formula; space group; theory; mean bond length between the Ca site and its 4 nearest neighbours [Å]
Ba2Ca4Si3GeO14; Pm; r2SCAN; 2.270